Relaxed structures from a DFT study of Mg on Si's site at the Si core of the 90° Shockley partial in SiC (F-43m)

They can include metastable forms and reference structures, such as a clean host or a free molecule. Learned potentials proposed many of the starting structures, and made any amorphous part.

The defect in the dipole's cell (C288MgSi287, charge -2), relaxed in r2SCAN:
576
Lattice="15.0888 -15.1411 0.0158 16.9147 15.1411 -0.0209 0 0 12.3218" pbc="T T T"
Si 17.464 -12.29 0.013
C 12.057 -10.416 0.011
Si 13.839 -9.777 0.01
C 8.444 -7.879 0.019
C 13.826 -7.884 0.008
Si 15.609 -7.254 0.006
C 15.649 -5.364 0.006
C 20.928 -5.381 0.006
Si 22.699 -4.787 0.022
Si 6.606 -4.684 0.021
Si 17.433 -4.735 0.003
C 22.753 -2.9 0.024
C 27.841 -2.915 0.007
C 6.524 -2.801 0.014
C 17.543 -2.845 0.001
Si 2.855 -2.202 0.007
C 2.608 -0.311 0.031
C 14.308 -0.312 -0.001
Si 0.811 0.319 0.004
Si 6.064 0.344 0.025
C 16.285 2.212 -0.004
C 27.269 2.159 0.006
Si 18.082 2.843 -0.006
Si 29.046 2.832 -0.006
Si 12.83 2.9 -0.001
C 18.156 4.734 0
C 23.551 4.684 0.029
C 12.871 4.77 0.004
Si 25.354 5.341 0.006
Si 14.631 5.378 0.002
Si 19.952 5.357 0.005
C 9.339 7.246 -0.005
C 14.635 7.257 0.005
C 19.965 7.253 0.003
Si 11.102 7.853 0.019
Si 16.398 7.888 0
Si 21.758 7.894 0.01
C 11.079 9.717 0.046
C 16.355 9.774 -0.005
C 21.726 9.79 -0.001
Si 12.824 10.356 0.005
Si 18.121 10.408 -0.007
Si 14.466 12.908 -0.018
Si 10.922 0.504 0.138
Si 23.546 2.761 0.065
Si 24.521 -2.322 0.17
C 25.055 -0.498 0.606
Si 8.837 0.522 1.189
C 9.498 -2.762 1.312
C 26.59 -0.492 1.316
C 8.458 2.351 1.446
C 13.053 -12.935 1.547
C 14.74 -10.407 1.549
C 20.034 -10.373 1.53
Si 16.509 -9.774 1.548
C 11.133 -7.886 1.549
C 16.494 -7.886 1.546
C 21.776 -7.881 1.537
Si 18.263 -7.254 1.544
Si 23.546 -7.294 1.549
Si 12.929 -7.247 1.548
C 12.97 -5.351 1.548
C 18.295 -5.371 1.544
Si 20.067 -4.754 1.545
Si 14.769 -4.727 1.546
Si 9.381 -4.607 1.5
C 20.152 -2.869 1.54
C 3.771 -2.821 1.537
C 14.884 -2.835 1.548
Si 11.299 -2.158 1.512
Si 16.694 -2.205 1.54
C 22.174 -0.381 1.49
C 16.942 -0.318 1.526
Si 18.762 0.31 1.498
Si 30.174 0.312 1.512
C 3.263 2.224 1.533
C 13.659 2.226 1.539
C 18.964 2.199 1.528
Si 15.429 2.849 1.539
Si 20.796 2.806 1.533
Si 4.992 2.891 1.518
Si 10.211 2.954 1.523
C 15.499 4.739 1.542
C 20.848 4.709 1.543
C 26.245 4.67 1.54
C 10.225 4.808 1.535
Si 6.7 5.399 1.506
Si 11.993 5.385 1.544
Si 17.275 5.367 1.541
C 17.286 7.257 1.541
Si 13.747 7.875 1.547
Si 19.066 7.888 1.542
C 13.709 9.752 1.548
C 19.025 9.78 1.535
Si 15.458 10.396 1.536
Si 20.808 10.425 1.539
C 15.362 12.281 1.523
Si 17.102 12.928 1.523
C 16.883 14.82 1.519
Si 14.817 -12.296 1.551
Si 11.134 -9.796 1.553
Si 7.548 -7.208 1.563
C 23.541 -5.444 1.558
C 7.547 -5.286 1.554
Si 25.29 -4.837 1.625
Si 21.924 -2.271 1.554
Si 26.963 -2.328 1.555
Si 5.566 -2.177 1.587
C 5.324 -0.271 1.613
C 11.776 -0.292 1.58
Si 3.486 0.333 1.565
Si 13.503 0.327 1.554
Si 26.271 2.735 1.553
Si 22.657 5.336 1.568
C 11.989 7.25 1.556
C 22.667 7.253 1.551
C 25.261 -2.993 1.715
C 24.385 2.11 1.657
Si 23.921 0.236 1.87
C 9.179 -0.116 2.877
Mg 8.488 -2.109 3.027
C 29.275 -0.335 3.011
Si 21.342 0.27 3.019
Si 27.402 0.268 2.964
Si 7.59 2.941 3.009
C 7.581 4.804 3.041
C 15.716 -12.928 3.089
Si 17.47 -12.292 3.092
C 12.053 -10.422 3.089
C 17.398 -10.406 3.086
Si 13.836 -9.78 3.088
Si 19.154 -9.767 3.08
C 8.444 -7.878 3.097
C 13.826 -7.887 3.086
C 19.134 -7.891 3.082
Si 15.608 -7.255 3.085
Si 20.896 -7.276 3.08
Si 10.237 -7.21 3.085
C 15.649 -5.366 3.084
C 20.904 -5.417 3.085
C 10.261 -5.295 3.072
Si 22.669 -4.846 3.092
Si 12.073 -4.69 3.086
Si 17.431 -4.736 3.083
Si 6.609 -4.626 3.099
C 22.676 -3.019 3.089
C 27.844 -2.902 3.102
C 6.404 -2.767 3.107
C 12.161 -2.799 3.094
C 17.539 -2.848 3.08
Si 2.851 -2.207 3.091
Si 14.007 -2.191 3.089
Si 19.325 -2.224 3.077
C 2.616 -0.311 3.088
C 14.304 -0.306 3.11
C 19.55 -0.335 3.056
Si 0.824 0.319 3.071
Si 16.102 0.321 3.085
Si 10.889 0.382 3.083
C 16.29 2.211 3.078
C 21.661 2.157 3.096
C 27.244 2.165 3.065
C 5.834 2.336 3.066
C 11.053 2.279 3.059
Si 18.086 2.838 3.073
Si 29.035 2.822 3.061
Si 12.805 2.871 3.075
C 18.158 4.73 3.078
C 23.548 4.684 3.129
C 12.859 4.752 3.083
Si 25.354 5.341 3.087
Si 9.344 5.399 3.072
Si 14.623 5.369 3.082
Si 19.953 5.354 3.083
C 14.629 7.25 3.085
C 19.965 7.25 3.081
C 9.338 7.256 3.082
Si 11.106 7.848 3.102
Si 16.394 7.883 3.081
Si 21.758 7.898 3.086
C 11.088 9.702 3.129
C 16.352 9.77 3.077
C 21.727 9.791 3.078
Si 12.824 10.359 3.094
Si 18.116 10.404 3.075
C 18.006 12.292 3.066
Si 14.461 12.917 3.056
Si 6.033 0.47 3.216
Si 23.535 2.763 3.185
Si 24.356 -2.346 3.267
C 23.846 -0.512 3.732
Si 8.155 0.502 4.22
C 22.306 -0.501 4.404
C 26.733 -0.379 4.548
C 13.039 -12.939 4.623
Si 14.812 -12.302 4.627
C 14.737 -10.411 4.628
C 20.033 -10.37 4.628
Si 11.152 -9.774 4.629
Si 16.507 -9.777 4.626
C 11.142 -7.873 4.623
C 16.491 -7.89 4.625
C 21.778 -7.88 4.62
Si 18.26 -7.258 4.622
Si 23.546 -7.285 4.637
Si 7.546 -7.213 4.637
Si 12.934 -7.242 4.625
C 12.975 -5.35 4.622
C 18.289 -5.378 4.623
C 23.543 -5.428 4.645
C 7.545 -5.296 4.633
Si 20.06 -4.768 4.622
Si 14.772 -4.727 4.623
Si 9.38 -4.625 4.638
C 20.137 -2.893 4.62
C 3.751 -2.841 4.648
C 14.889 -2.839 4.622
Si 21.906 -2.328 4.611
Si 26.957 -2.271 4.632
Si 5.528 -2.182 4.619
Si 16.695 -2.206 4.619
C 16.945 -0.319 4.621
Si 3.424 0.326 4.646
Si 13.433 0.335 4.647
Si 18.743 0.314 4.603
Si 30.153 0.31 4.571
C 3.257 2.224 4.621
C 13.646 2.225 4.621
C 18.952 2.204 4.617
C 8.44 2.333 4.554
Si 15.425 2.845 4.617
Si 20.777 2.821 4.621
Si 26.341 2.813 4.638
Si 4.989 2.895 4.615
Si 10.199 2.903 4.591
C 15.495 4.735 4.622
C 20.84 4.719 4.628
C 26.281 4.714 4.622
C 10.218 4.775 4.609
Si 22.649 5.347 4.65
Si 6.702 5.396 4.592
Si 11.985 5.372 4.625
Si 17.274 5.363 4.619
C 11.986 7.24 4.638
C 17.284 7.252 4.621
C 22.663 7.257 4.631
Si 13.746 7.868 4.627
Si 19.064 7.882 4.62
C 13.711 9.743 4.628
C 19.02 9.772 4.617
Si 15.458 10.396 4.617
Si 20.801 10.415 4.615
C 15.36 12.286 4.604
Si 17.102 12.93 4.605
C 16.884 14.823 4.585
Si 25.299 -4.826 4.684
C 25.276 -2.973 4.74
Si 11.262 -2.165 4.661
C 5.159 -0.296 4.68
C 11.594 -0.263 4.693
C 24.559 2.144 4.741
C 9.484 -2.785 4.761
Si 24.989 0.262 4.954
C 7.839 -0.289 5.951
Si 21.514 0.261 6.049
Si 8.354 -2.16 6.086
C 19.638 -0.338 6.102
C 29.358 -0.339 6.127
Si 27.567 0.266 6.082
C 5.879 2.25 6.142
C 21.692 2.158 6.138
Si 7.593 2.932 6.097
C 7.578 4.794 6.13
Si 9.344 5.386 6.147
Si 14.466 12.908 6.145
C 15.71 -12.928 6.17
Si 17.464 -12.29 6.171
C 12.057 -10.416 6.171
C 17.397 -10.401 6.167
Si 13.839 -9.777 6.17
Si 19.152 -9.75 6.16
C 8.444 -7.882 6.179
C 13.826 -7.884 6.167
C 19.139 -7.873 6.162
Si 15.609 -7.254 6.166
Si 20.907 -7.257 6.161
Si 10.247 -7.239 6.171
C 10.281 -5.353 6.164
C 15.649 -5.364 6.165
C 20.928 -5.382 6.166
Si 22.699 -4.787 6.183
Si 6.605 -4.687 6.168
Si 12.089 -4.71 6.165
Si 17.432 -4.735 6.163
C 22.753 -2.9 6.184
C 27.84 -2.916 6.169
C 6.52 -2.804 6.168
C 12.221 -2.82 6.168
C 17.543 -2.846 6.16
Si 2.854 -2.203 6.18
Si 14.035 -2.2 6.167
Si 19.337 -2.221 6.152
C 2.61 -0.311 6.195
C 14.305 -0.313 6.165
Si 0.812 0.319 6.166
Si 6.067 0.343 6.166
Si 16.094 0.321 6.152
C 16.284 2.212 6.159
C 27.269 2.159 6.166
C 11.075 2.351 6.152
Si 18.081 2.842 6.156
Si 23.546 2.761 6.226
Si 29.046 2.832 6.154
Si 12.826 2.897 6.158
C 18.155 4.733 6.162
C 23.551 4.683 6.191
C 12.869 4.767 6.166
Si 25.353 5.34 6.166
Si 14.629 5.377 6.163
Si 19.951 5.356 6.166
C 9.339 7.244 6.158
C 14.634 7.256 6.167
C 19.965 7.252 6.164
Si 11.102 7.852 6.18
Si 16.397 7.887 6.161
Si 21.757 7.892 6.167
C 11.079 9.716 6.208
C 16.355 9.773 6.159
C 21.725 9.789 6.159
Si 12.824 10.356 6.167
Si 18.12 10.408 6.156
C 18.008 12.296 6.155
Si 24.521 -2.322 6.331
Si 10.922 0.498 6.289
C 25.056 -0.498 6.767
Si 8.818 0.498 7.319
C 26.589 -0.492 7.477
C 9.414 -2.735 7.639
C 8.452 2.319 7.623
C 13.054 -12.936 7.707
Si 14.818 -12.297 7.711
C 14.741 -10.408 7.709
C 20.033 -10.371 7.69
Si 11.136 -9.804 7.715
Si 16.509 -9.774 7.707
C 11.137 -7.897 7.712
C 16.494 -7.887 7.705
C 21.775 -7.881 7.698
Si 12.932 -7.253 7.71
Si 18.263 -7.254 7.703
Si 23.545 -7.294 7.71
Si 7.549 -7.222 7.72
C 12.974 -5.356 7.71
C 18.295 -5.371 7.703
C 23.541 -5.444 7.72
C 7.551 -5.297 7.711
Si 20.067 -4.754 7.705
Si 9.377 -4.659 7.671
Si 14.774 -4.729 7.707
C 20.152 -2.869 7.699
C 3.817 -2.813 7.719
C 14.894 -2.837 7.71
Si 21.924 -2.271 7.714
Si 26.962 -2.328 7.716
Si 11.341 -2.158 7.686
Si 16.7 -2.206 7.701
Si 5.617 -2.149 7.725
C 22.174 -0.381 7.65
C 11.761 -0.299 7.75
C 16.944 -0.318 7.687
Si 3.488 0.336 7.723
Si 13.502 0.325 7.718
Si 18.763 0.311 7.659
Si 30.174 0.312 7.673
C 3.263 2.225 7.693
C 13.652 2.221 7.701
C 18.965 2.2 7.689
Si 26.271 2.732 7.713
Si 15.426 2.848 7.701
Si 20.797 2.807 7.694
Si 4.99 2.895 7.674
Si 10.202 2.943 7.683
C 15.497 4.737 7.703
C 20.848 4.71 7.704
C 26.246 4.667 7.701
C 10.22 4.797 7.698
Si 22.657 5.335 7.729
Si 6.698 5.4 7.667
Si 11.988 5.379 7.704
Si 17.275 5.368 7.702
C 11.987 7.245 7.717
C 17.289 7.259 7.702
C 22.668 7.254 7.711
Si 13.745 7.872 7.708
Si 19.071 7.893 7.702
C 13.709 9.75 7.71
C 19.036 9.787 7.698
Si 15.458 10.395 7.699
Si 20.822 10.433 7.696
C 15.361 12.281 7.688
Si 17.1 12.929 7.689
C 16.883 14.821 7.681
Si 25.289 -4.838 7.786
C 5.339 -0.259 7.771
C 24.385 2.109 7.818
C 25.26 -2.994 7.875
Si 23.921 0.235 8.03
C 9.094 -0.27 9.056
Si 27.401 0.267 9.125
C 15.717 -12.928 9.25
C 17.397 -10.405 9.247
Si 13.837 -9.783 9.249
Si 19.153 -9.766 9.241
C 13.828 -7.891 9.248
C 19.133 -7.89 9.243
Si 15.61 -7.258 9.246
Si 20.895 -7.274 9.24
Si 10.243 -7.229 9.247
C 15.652 -5.369 9.245
C 20.904 -5.415 9.245
C 10.265 -5.309 9.235
Si 12.086 -4.703 9.248
Si 17.434 -4.737 9.244
C 17.545 -2.849 9.241
Si 19.329 -2.224 9.238
Si 8.612 -2.105 9.186
C 2.623 -0.308 9.248
C 19.552 -0.335 9.217
C 29.274 -0.335 9.172
Si 0.825 0.32 9.232
Si 16.107 0.321 9.246
Si 21.343 0.27 9.179
C 11.019 2.24 9.219
C 16.29 2.212 9.238
C 27.244 2.164 9.226
C 5.826 2.348 9.228
Si 18.089 2.841 9.234
Si 29.036 2.819 9.222
Si 7.583 2.941 9.172
Si 12.79 2.852 9.236
C 12.848 4.737 9.244
C 18.161 4.736 9.239
C 7.58 4.801 9.201
Si 25.355 5.335 9.249
Si 9.342 5.397 9.233
Si 14.618 5.362 9.243
Si 19.958 5.361 9.244
C 14.627 7.245 9.246
C 9.337 7.254 9.242
C 19.977 7.265 9.242
Si 16.395 7.883 9.242
Si 21.774 7.911 9.247
C 16.355 9.771 9.238
C 21.761 9.83 9.238
Si 18.123 10.408 9.236
C 18.019 12.296 9.227
Si 14.458 12.917 9.217
Si 17.47 -12.291 9.253
C 12.055 -10.428 9.25
C 8.445 -7.883 9.259
Si 22.668 -4.845 9.252
Si 6.658 -4.631 9.257
C 22.676 -3.018 9.25
C 27.842 -2.902 9.263
C 12.177 -2.806 9.257
C 6.643 -2.669 9.256
Si 2.868 -2.2 9.252
Si 14.029 -2.194 9.251
C 14.305 -0.308 9.271
Si 10.866 0.343 9.25
C 21.661 2.158 9.257
Si 23.535 2.762 9.346
C 23.548 4.684 9.29
Si 11.105 7.846 9.263
C 11.087 9.7 9.29
Si 12.823 10.358 9.255
Si 24.356 -2.346 9.428
Si 6.021 0.493 9.378
C 23.846 -0.512 9.892
Si 8.113 0.504 10.425
C 22.306 -0.501 10.566
C 26.733 -0.379 10.71
Si 30.153 0.309 10.732
C 8.441 2.324 10.706
C 16.884 14.824 10.744
C 13.04 -12.94 10.784
Si 14.812 -12.302 10.789
C 14.737 -10.412 10.79
C 20.031 -10.367 10.79
Si 11.154 -9.78 10.79
Si 16.507 -9.777 10.788
C 11.146 -7.882 10.783
C 16.491 -7.89 10.787
C 21.777 -7.877 10.779
Si 18.26 -7.258 10.784
Si 23.545 -7.284 10.797
Si 7.548 -7.222 10.801
Si 12.938 -7.247 10.786
C 12.98 -5.355 10.782
C 18.29 -5.378 10.785
C 23.543 -5.427 10.805
C 7.551 -5.299 10.797
Si 20.061 -4.767 10.784
Si 25.298 -4.825 10.844
Si 9.375 -4.657 10.789
Si 14.778 -4.729 10.784
C 20.138 -2.893 10.782
C 3.801 -2.831 10.786
C 14.9 -2.841 10.782
C 9.407 -2.733 10.756
Si 21.907 -2.328 10.773
Si 26.956 -2.271 10.793
Si 11.3 -2.158 10.814
Si 16.702 -2.206 10.78
Si 5.584 -2.15 10.801
C 5.165 -0.285 10.846
C 11.586 -0.267 10.85
C 16.948 -0.319 10.78
Si 3.424 0.329 10.81
Si 13.438 0.336 10.808
Si 18.745 0.315 10.763
C 3.256 2.226 10.783
C 13.643 2.223 10.779
C 18.953 2.205 10.777
Si 15.425 2.845 10.777
Si 20.778 2.822 10.782
Si 26.341 2.812 10.799
Si 4.985 2.901 10.782
Si 10.197 2.9 10.759
C 15.495 4.736 10.782
C 20.842 4.721 10.788
C 26.281 4.712 10.784
C 10.216 4.771 10.768
Si 22.65 5.347 10.811
Si 6.699 5.401 10.751
Si 11.983 5.369 10.787
Si 17.275 5.365 10.78
C 11.985 7.238 10.798
C 17.288 7.256 10.781
C 22.665 7.261 10.793
Si 13.745 7.867 10.788
Si 19.07 7.888 10.782
C 13.711 9.742 10.788
C 19.032 9.78 10.775
Si 15.458 10.397 10.776
Si 20.816 10.424 10.778
C 15.36 12.286 10.761
Si 17.101 12.93 10.761
C 25.275 -2.973 10.901
C 24.559 2.143 10.902
Si 24.989 0.262 11.115
C 7.84 -0.281 12.135
Si 21.514 0.261 12.21
Si 27.567 0.266 12.243
C 15.71 -12.928 12.332
C 17.397 -10.401 12.329
Si 19.152 -9.749 12.324
C 19.139 -7.872 12.324
Si 20.907 -7.256 12.322
Si 10.247 -7.236 12.323
C 10.281 -5.348 12.307
Si 12.09 -4.708 12.322
C 12.223 -2.818 12.315
Si 8.362 -2.153 12.273
Si 14.036 -2.199 12.32
Si 19.337 -2.221 12.314
C 19.638 -0.338 12.263
C 29.358 -0.339 12.287
Si 16.096 0.321 12.311
C 21.693 2.158 12.298
C 5.88 2.252 12.305
C 11.083 2.357 12.309
Si 7.593 2.94 12.257
C 7.577 4.8 12.282
Si 9.344 5.388 12.308
C 18.009 12.296 12.3
